Simulation summary

In experiments on La2NiO4 (Fmmm), the density is 7.02 g/cm³ (powder, 298 K, from literature cell parameters, X-ray density). Calculations on LTO La2NiO4 with r²SCAN+U yield a density of 6.96 g/cm³ and an energy above competing phases of 10 meV/atom.
Calculations on MnCo2Al4 in R-3m with DFT (r2SCAN) yield a density of 5.03 g/cm³, an energy above competing phases of 21 meV/atom, a cohesive energy of 4.28 eV/atom and a states at Fermi level of 0.33 per eV per atom.
Calculations on LuRu2Si2 in I4/mmm, No. 139 with DFT (r2SCAN) yield a density of 8.92 g/cm³, an energy above competing phases of -116 meV/atom, a cohesive energy of 6.17 eV/atom and a states at Fermi level of 0.44 per eV per atom.
Calculations on SrNi2Ir3 in P6/mmm, No. 191 with DFT (r2SCAN) yield a density of 13.36 g/cm³, an energy above competing phases of 33 meV/atom, a cohesive energy of 5.58 eV/atom and a states at Fermi level of 0.94 per eV per atom.
With DFT (r2SCAN), we obtain for Rb2BaOsO6 in C2/m, No. 12 a density of 5.60 g/cm³, an energy above competing phases of 4 meV/atom and a cohesive energy of 4.66 eV/atom.
Calculations on Cs2KTa(O2)4 in I-42m, No. 121 with DFT (r2SCAN) yield a density of 4.77 g/cm³, an energy above competing phases of 152 meV/atom and a cohesive energy of 4.29 eV/atom.
With DFT (r2SCAN), we obtain for Y4CoGa3 in Pmm2, No. 25 a density of 5.59 g/cm³, an energy above competing phases of 69 meV/atom, a cohesive energy of 4.26 eV/atom and a states at Fermi level of 0.64 per eV per atom.
Calculations on ordered MgSnAs1.5P0.5 in C2, No. 5 with DFT (r2SCAN) yield a density of 4.17 g/cm³, an energy above competing phases of 2 meV/atom and a cohesive energy of 3.16 eV/atom.